With rev-vdW-DF2, we obtain for the formation of Br* and H* from HBr* on the Si-terminated (021) plane of C49-type TiSi₂ (axis convention a < c < b) (remark: this method missed its lab check) an E_a from the adsorbed reactant of 0.02 eV and an E_TS relative to the gas-phase reactant of -0.24 eV. With DD-PBE0 on HSE06 geometries, we obtain for the point defect Niᵢ in monoclinic hafnium oxide (charge -1, spin 1/2, about C1 symmetry, nucleus: Ni with 3 O at 1.94 to 2.14 Å and 5 Hf at 2.56 to 2.71 Å, part of the defect and with the most spin) (remark: transition-metal guests' couplings missed their lab check; this charge is never the stable one; much of the isotropic part may be the PAW potential's error; the orbital term is left out, and may be large) a ⁶¹Ni isotropic hyperfine coupling constant a_iso of -119 MHz. Calculations on adsorbed CH₂CCH on Al-terminated θ-CuAl₂(001) with rev-vdW-DF2 (remark: this method missed its lab check) yield a formation energy w.r.t. CH₄(g) + H₂(g) of 2.93 eV. With r²SCAN, we obtain for an extra H atom in amorphous Pd78Cu6Si16 (in one cell, at the highest saddle of the easiest endless path, with nearby atoms Cu 1.67, Pd 1.70, Pd 1.76 Å away) (remark: a learned potential made the glass) a Bader charge on H of -0.10 e, an approximate partial molar volume of hydrogen (per atom) of 3.9 Å^3 and a max. displacement u_max of the host atoms (reached by Pd) of 0.23 Å. Calculations on MoO₂Cl₂(ads) → MoO₂Cl(ads) + Cl(ads) on the Mo(111) surface with rev-vdW-DF2 (remark: this method missed its lab check; the barrier may be too low, as DFT didn't follow the whole path; it probably has a faster way to split) yield an E_a from the adsorbed reactant of 0.10 eV and an E_TS relative to the gas-phase reactant of -6.07 eV. Calculations on an intermediate in the gas-phase formation of TaBr₄I and AlBrI₂ from TaBr₅ and AlI₃ via ligand exchange (spin multiplicity 1, containing both the breaking and the forming bonds) with ωB97X-D3(BJ) yield an entropy relative to the separated reactants at 298 K and 1 bar of -175.7 J/(mol K) and a sum of Hirshfeld atomic charges Σq over the fragment from reactant 1 of 0.07 e. Calculations on Pd3 Se2 Tl2 (R3̄m, rhombohedral) (crystal structure from r2SCAN) with GGA-PBEsol yield an average Fermi velocity of 4.18 ×10⁵ m/s. Calculations on polar orthorhombic (Pca21) HfO2 with Dy on 6.25% of the cation sites and compensating vacancies on 1.56% of the O sites (stress-free, one quasi-random Hf30Dy2O63 cell, single domain, axis 1 the long one and 3 along the polarization as counted from fluorite) with r2SCAN+rVV10 yield a clamped-ion e33 of 0.58 C/m², an ionic contribution to the piezoelectric coefficient e33 of -1.95 C/m² and a frozen-ion elastic constant C33 of 443 GPa. Calculations on MoO2Cl2 adsorbed on a full inhibitor layer of hexamethyldisilazane (bound by SiMe3(NHSiMe3) → Si2C6H18N* + ½ H2; 1.7 per nm²) on clean TiN (100) facet (cell footprint 1.78 nm²) with optB88-vdW//r2SCAN+rVV10 (remark: not checked against measurements; its electronic state is in doubt) yield a molecular adsorption energy (negative if bound) of -3.29 eV. Calculations on Al(N(CH3)2)2(CH3O) adsorbed on Al-terminated Al3Ta(110) with r2SCAN+rVV10//rev-vdW-DF2 (remark: the same calculation in rev-vdW-DF2 missed its lab check) yield a surface binding energy of the adsorbate, E_b (negative if bound) of -3.67 eV and a formation energy w.r.t. Al(s) + CH₄(g) + NH₃(g) + H₂O(g) + H₂(g) of 0.68 eV. With r²SCAN, we obtain for a Ga atom (bonded to 4 O; 1.91 Å from the defect) at an O vacancy (charge +2; the missing O was bonded to 3 Ga; nearest metals Ga at 1.9 Å, Ga at 2.0 Å, Ga at 2.1 Å, Ga at 2.7 Å and Ga at 2.9 Å) in amorphous form of Ga₂O₃ (remark: not checked against measurements; a learned potential made the glass; without the cell's charged background, about 0.2 eV higher per unit of positive charge; with the core hole its sign may differ) a Ga 1s BE shift (initial state only) vs. mean Ga BE of the defect-free film of 0.34 eV and an initial-state Ga 1s core-level shift (CLS) from the same atom's binding energy in the pristine structure of 0.06 eV. Calculations on gaseous (SiH3)2O (name: disiloxane) with ωB97M-V//ωB97X-D3(BJ) yield a H 1s contribution to the orbital from which the electron is removed in vertical ionisation of 46 %, an O 2p contribution to the orbital from which the electron is removed in vertical ionisation of 42 %, a Si 3p contribution to the orbital from which the electron is removed in vertical ionisation of 9 % and a r.m.s. radius of the orbital that loses an electron on vertical ionisation of 2.0 Å. Calculations on gaseous IrCl(NH2) (name: amidochloroiridium) with ωB97M-V without VV10//ωB97X-D3(BJ) (remark: not checked against measurements; a ground state's spin is unsure) yield a mean static electronic polarisability of 9.97 Å^3. With RPBE//rev-vdW-DF2, we obtain for the dissociation of adsorbed Ir(acac)3 into adsorbed Ir(acac)2 and adsorbed acac on Ir(111) (acac: acetylacetonate) (remark: this method puts whole depositions too far uphill) a surface reaction energy ΔE, each adsorbate in its own cell of -0.46 eV. Calculations on gaseous TeEtCl (name: chloro(ethyl)tellurium) with ωB97X-D3(BJ) yield a Te partial atomic charge (Hirshfeld) of 0.17 e, a net Hirshfeld charge on the Et ligand of -0.02 e and a Cl partial atomic charge (Hirshfeld) of -0.16 e. With r²SCAN, we obtain for the N vacancy at the prismatic stacking fault on (11-20) in GaN (P63mc) (with a shift of 1/2[1-101], charge +1) (remark: not checked against measurements) a segregation energy at the site closest to the fault plane (negative = bound) of -0.486 eV.